Computed values

formula  space group  theory  result
La2Pd2ZnCd  P-3m1  r2SCAN+rVV10  ΔHf -0.63 eV per atom
BiGa2AlN4  Ama2  HSE06  calculated energy gap 0.90 eV